crystal  symmetry  case  functional  remark  result
orthorhombic La2Cu2O5  Pbam  W_{La} defect, substituted fraction x = 1/8  TM  doubtful: it includes the strain energy of another functional's geometry  substitution energy E_sub 4.62 eV
orthorhombic ordered PbSe0.6Te0.4  Immm  Pb_{Se}^{0} defect (site 1 of 2), periodic cell with 30 atoms  PBEsol  -  theoretical HOMO-LUMO energy gap ΔEHL 0.000 eV
orthorhombic Ta3W2Mo3(010) surface  Immm  11.2 Å thick layer  r2SCAN  doubtful  mean density of states in a window of roughly ±0.2 eV centred on EF 0.584 states/eV per atom
rhombohedral HfNi4Al3  R-3m  Pb_{Al} defect (8-fold site), substituted fraction x = 1/12  PBEsol  -  mean density of states in a window of roughly ±0.4 eV centred on EF 0.515 states/eV per atom
rhombohedral BeHgZn2S4  R3m  -  vdW-DF2  -  theoretical Eg (direct) 0.944 eV
tetragonal ZrAgSi2  P4/nmm  -  r2SCAN  -  mean density of states in a window of roughly ±0.4 eV centred on EF 0.392 states/eV per atom
hexagonal TiCr6P4  P-6m2  As_{P} defect (6-fold site), 25% As doping  PBEsol+DMFT  -  largest local d moment surviving at long times in the paramagnet 0.712 Bohr magnetons; largest instantaneous d-electron local moment 2.076 Bohr magnetons
monoclinic Ba5SrS5O  Cm  -  HSE06  -  ρ 4.332 g/cm^3; avg. NN distance rNN 2.926 angstrom; lattice parameter along the a axis 7.692 angstrom; b-axis lattice constant 13.20 angstrom; lattice parameter c 7.644 angstrom; conventional-cell β 110.1 degrees
orthorhombic La3Cu2Sn2  Immm  -  PBEsol  -  theoretical band-gap energy 0.00 eV
tetragonal NbWMo2Si8  I4/mmm  V_{Si}^{0} defect (next to 4 Mo, 1 Nb and 5 Si), 24-atom supercell, elemental reference states  optB88-vdW  doubtful: it includes the strain energy of another functional's geometry  E_form 2.53 eV
triclinic CoSb2O3Br2  P-1  nanosheet, layer number N = 1  vdW-DF2  not the ground state  largest local spin magnetic moment μ_spin 2.493 Bohr magnetons
monoclinic Sr4BiBr5  C2/m  -  HSE06  -  theoretical largest Eg near the Fermi energy 1.900 eV; theoretical HOMO-LUMO energy gap ΔEHL 1.900 eV
tetragonal TaAu4  I4/m  -  BLYP  -  V/N 18.9 Å³ per atom
HfSeTe  C2/m  sheet, 1 layer  HSE06+D3(BJ)  doubtful: this k-mesh is coarse for a metal  electron affinity (EA) 4.70 eV
orthorhombic Ti2MoC3(001) surface  Pnma  9.1 Å thick layer  HSEsol  -  electron work function 4.30 eV
MgZr  P4/nmm  -  PBEsol  -  formation energy per atom -0.02 eV per atom